Simulation summary

Crystal	Space group	System	Method	Remark	Result
ordered W0.5Mo0.5S2	-	two-dimensional crystal, +1.5% uniaxial strain in its plane, at right angles to a shortest lattice vector	PBEsol	-	strain energy per atom 2.589 meV atom⁻¹; uniaxial stress (tension positive) 2.019 N/m
rhombohedral Cl4 Cs6 O1	R-3c	+1% uniaxial strain along [0001]	MACE-MPA-0 (machine-learned potential)	-	strain energy per atom 0.266 meV atom⁻¹; uniaxial stress (+ tensile, − compressive) 0.209 GPa
alpha-Ga2O3	R-3c	+1.5% uniaxial strain along [1-100]	MACE-MPA-0 (machine-learned potential)	-	strain energy per atom 1.647 meV atom⁻¹; uniaxial stress (+ tensile, − compressive) 3.493 GPa
tetragonal Br1 Cl1 In1 K1	P4mm	+2% biaxial strain in the (100) plane, other dimensions held	PBE	-	strain energy per atom 4.112 meV atom⁻¹; average of the two in-plane principal stresses (tension taken as positive) 1.036 GPa
CdAlGaS4	P2	-1% uniaxial strain along [100]	SevenNet-0 (machine-learned potential)	-	strain energy per atom 0.250 meV atom⁻¹; uniaxial stress (+ tensile, − compressive) -0.337 GPa
SrNbO3	Pnma	+3.6% shear strain between [010] and [100]	CHGNet 0.3.0 (machine-learned potential)	-	strain energy per atom 1.998 meV atom⁻¹; shear stress 1.296 GPa
tetragonal Cu2 Ga1 In1 Se4	I-42m	+0.75% uniaxial strain along [001]	AM05	-	strain energy per atom 0.151 meV atom⁻¹; uniaxial stress (+ tensile, − compressive) 0.282 GPa
monoclinic Cd1 P1 Te3	C2/m	-0.75% uniaxial strain along [100]	PET-OMAD-S+D3(BJ) (machine-learned potential)	-	strain energy per atom 0.282 meV atom⁻¹; uniaxial stress (+ tensile, − compressive) -0.437 GPa
CuPt-ordered InP0.5As0.5	R3m	+3% biaxial strain in the (0001) plane, other dimensions held	PET-OMAD-S+D3(BJ) (machine-learned potential)	-	strain energy per atom 21.23 meV atom⁻¹; average of the two in-plane principal stresses (tension taken as positive) 4.026 GPa
BaAg2SnSe4	I222	+3% uniaxial strain along [001], other dimensions held	PBEsol	-	strain energy per atom 2.871 meV atom⁻¹; uniaxial stress (+ tensile, − compressive) 1.110 GPa
PbFe2SnO6	R3	+2.25% shear strain between [1-100] and [11-20]	PET-OMat-S (machine-learned potential)	-	strain energy per atom 1.200 meV atom⁻¹; shear stress 1.385 GPa
monoclinic O4 Ti1 V1	P21/c	+1.5% biaxial strain in the (001) plane	MACE-MPA-0 (machine-learned potential)	-	strain energy per atom 4.335 meV atom⁻¹; average of the two in-plane principal stresses (tension taken as positive) 4.048 GPa
WMoS2Se2	Cm	+1% biaxial strain in the (100) plane	GFN1-xTB (tight binding)	-	strain energy per atom 2.167 meV atom⁻¹; average of the two in-plane principal stresses (tension taken as positive) 1.878 GPa
rock-salt PbTe	-	+2.4% uniaxial strain along [001]	MACE-MPA-0 (machine-learned potential)	-	strain energy per atom 5.179 meV atom⁻¹; uniaxial stress (+ tensile, − compressive) 1.888 GPa
hexagonal Al2 N3 Sc1	P63mc	+1.12% shear strain between [1-100] and [11-20]	r2SCAN	-	strain energy per atom 0.447 meV atom⁻¹; shear stress 1.097 GPa
BaSrTi2O6	P4/mmm	-0.8% uniaxial strain along [001]	PET-MAD-S 1.6 (machine-learned potential)	-	strain energy per atom 0.713 meV atom⁻¹; uniaxial stress (+ tensile, − compressive) -2.264 GPa
NbWCN	Pmm2	+0.75% shear strain between [001] and [010]	PET-OMAD-S (machine-learned potential)	-	strain energy per atom 0.360 meV atom⁻¹; shear stress 1.365 GPa
monoclinic ordered Sn0.25Si0.25Ge0.5	Cm	+2% biaxial strain in the (001) plane, other dimensions held	r2SCAN	-	strain energy per atom 9.355 meV atom⁻¹; average of the two in-plane principal stresses (tension taken as positive) 3.037 GPa
γ-Nb4N3	I4/mmm	-1.5% biaxial strain in the (110) plane	PET-OMat-S (machine-learned potential)	-	strain energy per atom 7.430 meV atom⁻¹; average of the two in-plane principal stresses (tension taken as positive) -6.521 GPa
Cd6S3SeTe2	P3m1	+1.5% biaxial strain in the (0001) plane	Stillinger-Weber (force field)	-	strain energy per atom 3.918 meV atom⁻¹; average of the two in-plane principal stresses (tension taken as positive) 1.466 GPa
Al2NP	R3m	+2.4% biaxial strain in the (0001) plane	PET-OMat-S+D3(BJ) (machine-learned potential)	-	strain energy per atom 10.42 meV atom⁻¹; average of the two in-plane principal stresses (tension taken as positive) 4.456 GPa
alpha2-Ti3Al	-	+0.5% uniaxial strain along [0001]	EAM (force field)	-	strain energy per atom 0.246 meV atom⁻¹; uniaxial stress (+ tensile, − compressive) 0.915 GPa
tetragonal C1 Hf4 N1	I-4m2	-2.25% biaxial strain in the (001) plane, other dimensions held	PBEsol	doubtful	strain energy per atom 26.53 meV atom⁻¹
trigonal Hf1 O9 Pb3 Ti2	P-3m1	-1% biaxial strain in the (10-10) plane	MACE-MPA-0 (machine-learned potential)	-	strain energy per atom 2.084 meV atom⁻¹; average of the two in-plane principal stresses (tension taken as positive) -2.536 GPa